Computed values

When the (210) surface of magnesium telluride (MgTe) (#225) is calculated with r2SCAN, the surface energy is 0.39 J/m².

We ran r2SCAN on the (11-20) surface of TiVI6 (P-31m) and found that its surface energy is 0.04 J/m².

We ran r2SCAN on the Zn8Ta15WN32(110) surface (#8) and found that its surface energy is 1.48 J/m².

We ran r2SCAN on the ScIn3Al8Sb12(011) surface (#1) and found that its surface energy is 0.64 J/m².

When the (001) surface of MnCoAl2 (P4/mmm) is calculated with r2SCAN, the surface energy is 1.87 J/m².

We ran r2SCAN on the Fe7Ga(001) surface (#123) and found that its surface energy is 2.02 J/m².

When the Y3Pd2(11-20) surface (#148) is calculated with r2SCAN, the surface energy is 1.10 J/m².

When the (10-13) surface of LaCo4B (P6/mmm) is calculated with r2SCAN, the surface energy is 1.90 J/m².

We ran r2SCAN on the Nb2Si(103) surface (#140) and found that its surface energy is 2.65 J/m².

We ran r2SCAN on the Cu2RhO5(10-1) surface (#15) and found that its surface energy is 0.94 J/m².

When the (10-2) surface of Zr3Mn2Ni4 (P-1) is calculated with r2SCAN, the surface energy is 2.15 J/m².

When the La2Sc2O5(101) surface (#74) is calculated with r2SCAN+rVV10, the surface energy is 1.29 J/m².

We ran r2SCAN+rVV10 on the PbCuAsO4(-111) surface (#2) and found that its surface energy is 0.52 J/m².

When the CrIrO4(010) surface (#65) is calculated with r2SCAN, the surface energy is 1.20 J/m².

We ran r2SCAN+rVV10 on the 1T-molybdenum disulfide(10-13) surface (#164) (remark: perhaps lowered by a distortion) and found that its surface energy is 0.29 J/m².

We ran PBEsol on the C14 Laves phase ZrTc2(11-20) surface and found that its surface energy is 2.77 J/m².